zinc blende InP, Si-P pair (Si_In–P_In), q = +1, point group Cs by HSE06 at r2SCAN's lattice (remark: the defect has a further local mode, which wasn't calculated; further local modes may be missing) -> mean Si–P distance over 2 neighbors of the defect Si atom in a 64-site cell with one k-point 2.253 Å, average distance between the defect P atom and 3 neighboring P atoms (64-site supercell, single k-point) 2.282 Å